According to PBEsol, polar orthorhombic (Pca21) HfO2 with Ba on 9.38% of the cation sites and compensating vacancies on 4.69% of the O sites (stress-free, one quasi-random Hf29Ba3O61 cell) (remark: not checked against measurements; a more distorted form of the stress-free polar phase is lower) has an arithmetic mean of the Voigt and Reuss bulk moduli of 166 GPa and a modulus of rigidity (Hill average) of 86 GPa.

At the r2SCAN+rVV10 level, monoclinic (P21/c) HfO2 with La on 12.5% and Ti on 6.25% of cation sites and compensating vacancies on 3.12% of O sites (zero pressure, one Hf26La4Ti2O62 SQS) (remark: not checked against measurements) shows an arithmetic mean of the Voigt and Reuss bulk moduli of 184 GPa and a modulus of rigidity (Hill average) of 83 GPa.

At the LDA level, polar orthorhombic (Pca21) ZrO2 with In on 12.5% of the cation sites and compensating vacancies on 3.12% of the O sites (zero pressure, one Zr28In4O62 SQS) (remark: not checked against measurements) shows an arithmetic mean of the Voigt and Reuss bulk moduli of 208 GPa and a modulus of rigidity (Hill average) of 90 GPa.

According to r2SCAN+rVV10, polar orthorhombic (Pca21) ZrO2 with Lu on 3.12% of the cation sites and Ta on 3.12% of the cation sites (stress-free, one quasi-random Zr30LuTaO64 cell) (remark: not checked against measurements) has an arithmetic mean of the Voigt and Reuss bulk moduli of 210 GPa and a modulus of rigidity (Hill average) of 109 GPa.

At the LDA level, polar Pca2₁ ZrO2 with cation-site fractions of 12.5% Y and 12.5% Ta (zero pressure, one Zr24Y4Ta4O64 SQS) (remark: not checked against measurements) shows an arithmetic mean of the Voigt and Reuss bulk moduli of 215 GPa and a modulus of rigidity (Hill average) of 105 GPa.

At the PBEsol level, polar Pca2₁ ZrO2 with cation-site fractions of 12.5% Lu and 12.5% Nb (zero pressure, one Zr24Lu4Nb4O64 SQS) (remark: not checked against measurements) shows an arithmetic mean of the Voigt and Reuss bulk moduli of 191 GPa and a modulus of rigidity (Hill average) of 98 GPa.

According to PBEsol, polar Pca2₁ HfO2 with cation-site fractions of 3.12% Si and 3.12% Ti (zero pressure, one Hf30SiTiO64 SQS) (remark: not checked against measurements) has an arithmetic mean of the Voigt and Reuss bulk moduli of 182 GPa and a modulus of rigidity (Hill average) of 97 GPa.

At the r2SCAN+rVV10 level, the P21/c monoclinic phase of Hf0.5Zr0.5O2 with Ti dopants occupying 6.25% of cation sites (zero pressure, one Hf15Zr15Ti2O64 SQS) (remark: not checked against measurements) shows an arithmetic mean of the Voigt and Reuss bulk moduli of 178 GPa and a modulus of rigidity (Hill average) of 96 GPa.

At the r2SCAN level, polar orthorhombic (Pca21) ZrO2 with Gd on 3.12% of the cation sites and Nb on 3.12% of the cation sites (stress-free, one quasi-random Zr30GdNbO64 cell) (remark: not checked against measurements) shows an arithmetic mean of the Voigt and Reuss bulk moduli of 198 GPa and a modulus of rigidity (Hill average) of 103 GPa.

According to r2SCAN+rVV10, La/F co-substituted polar orthorhombic HfO2, La at 3.12% of the cation sublattice and F at 1.56% of the anion sublattice (zero pressure, one Hf31LaO63F SQS) (remark: not checked against measurements) has an arithmetic mean of the Voigt and Reuss bulk moduli of 223 GPa and a modulus of rigidity (Hill average) of 116 GPa.

According to LDA, La/Cl co-substituted polar orthorhombic ZrO2, La at 3.12% of the cation sublattice and Cl at 1.56% of the anion sublattice (zero pressure, one Zr31LaO63Cl SQS) (remark: not checked against measurements) has an arithmetic mean of the Voigt and Reuss bulk moduli of 212 GPa and a modulus of rigidity (Hill average) of 104 GPa.

At the r2SCAN+rVV10 level, polar orthorhombic (Pca21) Hf0.5Zr0.5O2 with Mg on 3.12% of the cation sites and compensating vacancies on 1.56% of the O sites (zero pressure, one Zr16Hf15MgO63 SQS) (remark: not checked against measurements) shows an arithmetic mean of the Voigt and Reuss bulk moduli of 214 GPa and a modulus of rigidity (Hill average) of 108 GPa.

According to r2SCAN+rVV10, polar orthorhombic (Pca21) ZrO2 with Er on 18.8% of the cation sites and compensating vacancies on 4.69% of the O sites (zero pressure, one Zr26Er6O61 SQS) (remark: not checked against measurements; the polar phase is strongly distorted; a more distorted form of the stress-free polar phase is lower) has an arithmetic mean of the Voigt and Reuss bulk moduli of 196 GPa and a modulus of rigidity (Hill average) of 81 GPa.

At the PBEsol level, polar Pca2₁ Hf0.5Zr0.5O2 with cation-site fractions of 6.25% Gd and 6.25% Ta (zero pressure, one Hf14Zr14Gd2Ta2O64 SQS) (remark: not checked against measurements) shows an arithmetic mean of the Voigt and Reuss bulk moduli of 209 GPa and a modulus of rigidity (Hill average) of 104 GPa.

According to LDA, polar orthorhombic (Pca21) Hf0.5Zr0.5O2 with Al on 6.25% of the cation sites and compensating vacancies on 1.56% of the O sites (stress-free, one quasi-random Hf15Zr15Al2O63 cell) (remark: not checked against measurements) has an arithmetic mean of the Voigt and Reuss bulk moduli of 215 GPa and a modulus of rigidity (Hill average) of 93 GPa.

According to HSE06, o-ZrO2 (Pca21) with 6.25 cation % Sr filled layer by layer into adjacent cation planes stacked along [001] and compensating vacancies at 3.12% of the O positions (supercell of Zr30Sr2O62, σij = 0 for all components) (remark: not checked against measurements) has an arithmetic mean of the Voigt and Reuss bulk moduli of 198 GPa and a modulus of rigidity (Hill average) of 90 GPa.

At the r2SCAN+rVV10 level, monoclinic P21/c HfO2 with 18.8% cation-site Fe doping and 4.69% of O sites vacant for charge compensation (zero pressure, one Hf26Fe6O61 SQS) (remark: not checked against measurements; an electronic state is unsure) shows an arithmetic mean of the Voigt and Reuss bulk moduli of 188 GPa and a modulus of rigidity (Hill average) of 86 GPa.

According to r2SCAN+rVV10, monoclinic (P21/c) HfO2 with La on 6.25% of the cation sites and Mo on 3.12% of the cation sites (stress-free, one quasi-random Hf29La2MoO64 cell) (remark: not checked against measurements) has an arithmetic mean of the Voigt and Reuss bulk moduli of 159 GPa and a modulus of rigidity (Hill average) of 90 GPa.

According to LDA, ZrO2 in its polar orthorhombic Pca2₁ form with Ge replacing 12.5% of the cations, the dopants placed on neighbouring sites (supercell of Zr28Ge4O64, σij = 0 for all components) (remark: not checked against measurements; uncertain, as one strain is very soft) has an arithmetic mean of the Voigt and Reuss bulk moduli of 211 GPa and a modulus of rigidity (Hill average) of 91 GPa.

At the r2SCAN level, Ce-doped polar orthorhombic ZrO2 (Pca2₁) with Ce on 25% of cation sites (zero pressure, one Zr24Ce8O64 SQS) (remark: not checked against measurements; the polar phase is strongly distorted) shows an arithmetic mean of the Voigt and Reuss bulk moduli of 200 GPa and a modulus of rigidity (Hill average) of 85 GPa.

At the r2SCAN+rVV10 level, m-phase ZrO2 (P21/c) containing scandium at 9.38% and vanadium at 9.38% of all cations (zero pressure, one Zr26Sc3V3O64 SQS) (remark: not checked against measurements) shows an arithmetic mean of the Voigt and Reuss bulk moduli of 187 GPa and a modulus of rigidity (Hill average) of 79 GPa.

At the r2SCAN+rVV10 level, tetragonal (P42/nmc) ZrO2 with Sc on 6.25% of the cation sites and Ta on 6.25% of the cation sites (stress-free, one quasi-random Zr28Sc2Ta2O64 cell) (remark: not checked against measurements) shows an arithmetic mean of the Voigt and Reuss bulk moduli of 192 GPa and a modulus of rigidity (Hill average) of 67 GPa.

At the PBEsol level, polar orthorhombic (Pca21) Hf0.5Zr0.5O2 with N on 1.56% of the anion sites and F on 1.56% of the anion sites (zero pressure, one Hf16Zr16O62NF SQS) (remark: not checked against measurements) shows an arithmetic mean of the Voigt and Reuss bulk moduli of 216 GPa and a modulus of rigidity (Hill average) of 108 GPa.

At the LDA level, polar orthorhombic (Pca21) ZrO2 with Sc on 12.5% of the cation sites and Ta on 12.5% of the cation sites (stress-free, one quasi-random Zr24Sc4Ta4O64 cell) (remark: not checked against measurements) shows an arithmetic mean of the Voigt and Reuss bulk moduli of 219 GPa and a modulus of rigidity (Hill average) of 109 GPa.

According to HSE06, polar orthorhombic (Pca21) ZrO2 with Zn on 6.25% of the cation sites and compensating vacancies on 3.12% of the O sites (zero pressure, one Zr30Zn2O62 SQS) (remark: not checked against measurements) has an arithmetic mean of the Voigt and Reuss bulk moduli of 191 GPa and a modulus of rigidity (Hill average) of 88 GPa.

At the LDA level, polar orthorhombic (Pca21) Hf0.75Zr0.25O2 with Sr on 3.12% of the cation sites and compensating vacancies on 1.56% of the O sites (zero pressure, one Hf23Zr8SrO63 SQS) (remark: not checked against measurements) shows an arithmetic mean of the Voigt and Reuss bulk moduli of 223 GPa and a modulus of rigidity (Hill average) of 109 GPa.

According to r2SCAN+rVV10, polar orthorhombic (Pca21) ZrO2 with Ce on 6.25% of the cation sites (stress-free, one quasi-random Zr30Ce2O64 cell) (remark: not checked against measurements) has an arithmetic mean of the Voigt and Reuss bulk moduli of 209 GPa and a modulus of rigidity (Hill average) of 104 GPa.

According to r2SCAN, Gd,Ce-codoped polar orthorhombic (Pca2_1) Hf0.5Zr0.5O2 with Gd on 6.25% and Ce on 3.12% of the cation sites and compensating vacancies on 1.56% of the O sites (zero pressure, one Zr15Hf14Gd2CeO63 SQS) (remark: not checked against measurements) has an arithmetic mean of the Voigt and Reuss bulk moduli of 204 GPa and a modulus of rigidity (Hill average) of 99 GPa.

According to r2SCAN+rVV10, tetragonal Hf0.5Zr0.5O2 in P42/nmc with La at 6.25% of the cation sites, compensating O vacancies at 1.56% and non-compensating O vacancies at 3.12% of the O sites (zero pressure, one Hf15Zr15La2O61 SQS) (remark: not checked against measurements; the tetragonal cell is distorted, and is tetragonal only on average) has an arithmetic mean of the Voigt and Reuss bulk moduli of 203 GPa and a modulus of rigidity (Hill average) of 67 GPa.

According to r2SCAN+rVV10, polar orthorhombic (Pca21) ZrO2 with Al on 12.5% of the cation sites, Ge on 6.25% of the cation sites and compensating vacancies on 3.12% of the O sites (stress-free, one quasi-random Zr26Al4Ge2O62 cell) (remark: not checked against measurements; the polar phase is strongly distorted; uncertain, as one strain is very soft) has an arithmetic mean of the Voigt and Reuss bulk moduli of 149 GPa and a modulus of rigidity (Hill average) of 54 GPa.

At the r2SCAN+rVV10 level, tetragonal (P42/nmc) Hf0.5Zr0.5O2 with Al on 3.12% of the cation sites and F on 1.56% of the anion sites (stress-free, one quasi-random Zr16Hf15AlO63F cell) (remark: not checked against measurements) shows an arithmetic mean of the Voigt and Reuss bulk moduli of 189 GPa and a modulus of rigidity (Hill average) of 55 GPa.